Computed values

With r²SCAN, we obtain for K3AcPu2O9 (#156) a me* (∥ ab) of 25 m_0.
With r2SCAN+U, we obtain for CrTiO3(OH) (#26) an electron effective mass me* along the a direction of 2.4 m_0, a me*[001] of 3.0 m_0 and an electron effective mass along [010] of 14 m_0.
Calculations on BaYb6Si7O24 (#11) with r²SCAN yield a me*[001] of 40 m_0.
Calculations on NiSc2NpO8 (C2/m) with r2SCAN+U yield an electron effective mass along [010] of 0.58 m_0, an electron effective mass along a direction 14° from the reciprocal axis c* of 1.4 m_0 and a conduction-band effective mass at 14° from the a axis of 4.9 m_0.
Calculations on TlHPO3 (#14) with r²SCAN yield an out-of-plane (⊥ ab) electron effective mass m* of 0.38 m_0, an electron effective mass me* along the a direction of 1.4 m_0 and an electron effective mass along [010] of 3.4 m_0.
With r2SCAN+U, we obtain for MnWO4 (#13) an electron effective mass along [010] of 2.0 m_0, an electron effective mass along a direction 8° from the reciprocal axis c* of 4.7 m_0 and a conduction-band effective mass at 8° from the a axis of 12 m_0.
Calculations on NaMn(AsO4)(CO3) (#4) with r2SCAN+U yield an electron effective mass along [010] of 0.69 m_0, a conduction-band effective mass at 6° from the a axis of 37 m_0 and an electron effective mass along a direction 6° from the reciprocal axis c* of 49 m_0.
Calculations on YCuGeSe3 (#63) with r²SCAN yield an electron effective mass along [010] of 0.26 m_0, an electron effective mass me* along the a direction of 0.49 m_0 and a me*[001] of 0.88 m_0.